formula, space group, system, functional, remark, (+1/0) level relative to the valence band maximum [eV], (+1/0) level's depth below the conduction band minimum [eV], (0/-1) level relative to the valence band maximum [eV], (0/-1) level's depth below the conduction band minimum [eV]
ZnTe, F-43m, Ru on Zn's site, HSE06, "spin-orbit coupling matters here, and is left out; less sure for a partly filled d or f shell", 0.50, 1.82, 1.02, 1.30